First-principles data

- vacuum-separated HfO2 (010) slab containing 6 cation planes and constructed from the non-centrosymmetric orthorhombic structure (space group Pca2_1), polar axis c, with 2 NH3 taken up on each face per 26 Å² cell: r2SCAN on r2SCAN+rVV10 geometries (remark: not checked against measurements) γ_surf (mean of both faces, relative to the crystal and free NH3 at 0 K) 0.70 J/m2, formation energy relative to monoclinic P21/c bulk and gas-phase NH3 at 0 K 252.4 meV per cation, bulk energy difference ΔE, parent phase minus monoclinic (P21/c) phase 61.7 meV per cation, average adsorption energy E_ads per NH3 molecule, referenced to the clean slab (negative if favourable) -1.137 eV